DFT results

| Compound | Symmetry | System | Functional | Remark | Result | expt. |
|---|---|---|---|---|---|---|
| MnCuSrGe₂ | #119 | under uniaxial strain of +3% in the [001] direction, other dimensions fixed | HSEsol | - | net spin moment 0.8 Bohr magnetons per atom | - |
| Al₂InPSb₂ | #8 | - | OFR2 | doubtful | me* 0.12 m_0 | - |
| V₃TiC₃ | #160 | - | PET-MAD-S 1.6 (machine-learned potential) | - | bulk modulus B0 205 GPa | - |
| NpAsTe | #129 | uniaxial strain ∥ [001]: +1% | r2SCAN+SOC | - | density of electronic states g(E) within roughly 0.2 eV on either side of the Fermi level 0.936 states/eV per atom; largest atomic spin magnetic moment 3.454 μ_B; max. abs. orbital moment on a single atom 2.043 μ_B | - |
| BiSnCsBr₆ | #149 | - | DFT (PBEsol) | - | bulk modulus B0 9 GPa | - |
| NaNbWO6 | P-421m | - | DFT (r2SCAN) | - | volume per atom 12 A^3/atom | - |
| carbon bisulfide (CS₂) | #205 | P = 2 GPa | rVV10 | - | enthalpy relative to the P42/mnm phase -9.49 meV/atom | - |
| Pt₃CoFe₄B₄ | #38 | - | SOGGA | doubtful: it includes the strain energy of another functional's geometry | E_form -0.2 eV atom⁻¹ | - |
| SnSb₃ | #166 | - | SevenNet-0 (machine-learned potential) | - | bulk modulus B0 32 GPa | - |
| MoCo2Pt | I4/mmm | at 10 GPa | DFT (PBEsol) | - | density of electronic states g(E) within roughly 0.4 eV on either side of the Fermi level 1.156 states/eV per atom; largest atomic spin magnetic moment 0.734 μ_B | - |
| Zn₃Cd₂S₂Se₃ | #44 | - | WC | - | computed minimum direct band gap 1.039 eV | - |
| LaAgSeSO8 | P3m1 | -1.2% biaxial strain in the (0001) plane | hybrid DFT (HSE06) | - | strain component in the direction normal to (0001) 1.147 % | - |
| MnAg₂MgO₄ | #10 | (001) plane strained biaxially by -1.5% | N12 | - | net spin moment 0.4 Bohr magnetons per atom | - |
| Mo₃Nb | #71 | - | DFT (PBEsol) | without LO-TO splitting | top zone-centre optical mode 272 cm^-1 | - |
| Cu₄PdU | #216 | - | DFT (PBEsol) | - | unit-cell parameter a 6.932 Å; calculated density 11.94 g/cm³; average distance from each atom to its closest neighbor 2.581 Å | - |
| NbV2S2Se4 | P3m1 | spins ferromagnetic | HLE17 | doubtful | net spin moment 0.1 Bohr magnetons per atom | - |
| ordered Ga₀.₄Al₀.₆P | #160 | uniaxial strain ∥ [112̄0]: +1.2% | DFT (r2SCAN) | - | unit-cell parameter a 3.865 Å; length of lattice vector c 47.21 Å; calculated density 3.038 g/cm³; average distance from each atom to its closest neighbor 2.366 Å; minimum distance from P to its nearest neighbors 2.364 Å; maximum first-shell bond length around phosphorus 2.377 Å | - |
| Cd₂RuZr₆ | #189 | - | DFT (r2SCAN) | - | density of electronic states g(E) within roughly 0.2 eV on either side of the Fermi level 1.096 states/eV per atom; modulus of rigidity (Hill average) 33.06 GPa; E_VRH 89.22 GPa; single-crystal elastic constant C11 145.1 GPa; single-crystal elastic constant C12 80.48 GPa; single-crystal elastic constant C13 76.43 GPa | - |
| ordered Ba₀.₂₅Ca₀.₇₅Se | #139 | - | PET-OMAD-S (machine-learned potential) | - | bulk modulus B0 47 GPa | - |
| Ni₄PtFe₃ | #12 | (010) plane strained biaxially by -3% | PET-OMat-S (machine-learned potential) | - | ΔE vs. the undeformed cell 14.74 meV/atom; mean in-plane stress σ∥ (positive = tensile) -7.043 GPa | - |
| Pd₃SeS₅ | #146 | (0001) plane strained biaxially by +2% | HSE06+D3(BJ) | - | computed band gap 0.0 eV | - |
| B2S3 | P3121 | - | DFT (LDA) | - | E_form -0.4 eV atom⁻¹ | B2S3 (phase not stated): formation enthalpy = -57 kcal/mol (298 K) |
| Ca2HFBr2 | P-4m2 | - | DFT (PBEsol) | doubtful: it relaxed to a cell whose proportions differ from the given one's by over 8% | volume per atom 20 A^3/atom | - |
| Ga₃B₂SbN₃As₃ | #157 | P = 4.5 GPa | LAK | - | volume per atom 15 A^3/atom | - |